Computed values

According to DFT-HSE06, trigonal CsNa2Bi(10-10) surface in P-3m1, #164 (film thickness 9.7 Å) has an ionization potential of 1.96 eV.

According to DFT (LDA), tetragonal RhNiP(100) surface in P4/nmm, #129 (film thickness 5.2 Å) has an ionization potential of 5.28 eV.

At the vdW-DF2 level, the point defect Te(Se) in a sheet of Mg2SeI2 (1 of 7 replaced) shows an ionization potential of 6.43 eV.

At the DFT-HSE06 level, the (100) surface of orthorhombic LuFeO3 in Pnma (11.0 Å film) shows an ionization potential of 6.05 eV.

According to DFT-HSE06, hexagonal KLuO2(11-20) surface in P63/mmc, #194 (film thickness 6.7 Å) has an ionization potential of 3.96 eV.

At the mTASK level, trigonal Na3InCl6(0001) surface in P-31c, #163 (film thickness 18.5 Å) shows an ionization potential of 8.90 eV.

At the DFT-r2SCAN level, tetragonal Cd2SPo(110) surface in I-42d, #122 (film thickness 4.4 Å) shows an ionization potential of 5.66 eV.

At the HSE06+D3 level, a 2D sheet of rhombohedral Sc2CF2 in R-3m, #166 (3 layers thick) shows an ionization potential of 5.39 eV.

According to rev-vdW-DF2, a 2D sheet of monoclinic ordered Sn0.5Ge0.5Sb2Te4 in C2/m, #12 (1 ML) has an ionization potential of 4.93 eV.

At the r2SCAN+D3(BJ) level, tetragonal NaMg2InSe4(100) surface in I-42m, #121 (film thickness 9.4 Å) shows an ionization potential of 5.66 eV.

At the HISS level, monoclinic Ba2MgO3(001) surface in C2/c, #15 (film thickness 12.5 Å) shows an ionization potential of 5.42 eV.

At the DFT-HSE06 level, monoclinic AuGaS2(010) surface in Cc, #9 (film thickness 8.4 Å) shows an ionization potential of 6.43 eV.

According to DFT-PBEsol, a 2D sheet of Sb2AsS2 has an ionization potential of 4.27 eV.

At the DFT-PBEsol level, a (001) film of CsAgCl2 (about 11 Å thick) shows an ionization potential of 5.45 eV.

According to DFT-HSE06, tetragonal Al2GeS(110) surface in I-42d, #122 (film thickness 9.9 Å) has an ionization potential of 5.38 eV.

At the DFT-PBEsol level, a 2D sheet of HfPtSe2Te2 (remark: doubtful) shows an ionization potential of 4.75 eV.